Calculated properties

| Crystal | Space group | Theory | Result |
|---|---|---|---|
| Cs2NiAuO4 | #43 | hybrid DFT (HSE06) | calculated minimum direct band gap 2.49 eV; calculated band gap with SOC 2.41 eV |
| TaFe5Al4 | #123 | DFT (r2SCAN) | mean Ta Bader volume 13.9 Å^3; mean Fe Bader volume 16.9 Å^3; mean Al Bader volume 7.3 Å^3 |
| Sc3Pd2AuIn3 | #189 | DFT (r2SCAN) | resistivity–mean free path product along the worst axis 47.7 ×10⁻¹⁶ Ω m² |
| K2HgPdBr6 | P21/c | r2SCAN+rVV10 | main component V_zz of the EFG tensor at K -0.82 ×10²¹ V/m²; EFG asymmetry parameter η at the K site 0.59; magnitude of the K quadrupole coupling constant 1.19 MHz; maximum potassium nuclear quadrupole resonance (NQR) frequency 0.629 MHz |
| La4SnS3 | #139 | r2SCAN+rVV10 | main component V_zz of the EFG tensor at Sn -3.05 ×10²¹ V/m²; EFG asymmetry parameter η at the Sn site 0.00 |
| thallium cadmium sulfate (Tl2Cd2(SO4)3) | #19 | DFT (r2SCAN) | 3p orbital population per S atom (occupied states) 1.2; centre of gravity of the occupied S 3p states with respect to the top of the valence band -6.04 eV; 2p orbital population per O atom (occupied states) 4.9; centre of gravity of the occupied O 2p states with respect to the top of the valence band -2.80 eV |
| C4H8O8V | Aea2 | r2SCAN+U+rVV10 | E_form -1.06 eV atom⁻¹ |
| YbNiGe2 | #71 | DFT (r2SCAN) | main component V_zz of the EFG tensor at Ni -3.36 ×10²¹ V/m²; EFG asymmetry parameter η at the Ni site 0.33; magnitude of the Ni quadrupole coupling constant 13.2 MHz; maximum nickel nuclear quadrupole resonance (NQR) frequency 6.69 MHz |